- rhombohedral CoAuO$_{2}$ [R$\bar{3}$m]: HISS calculated band gap 1.8 eV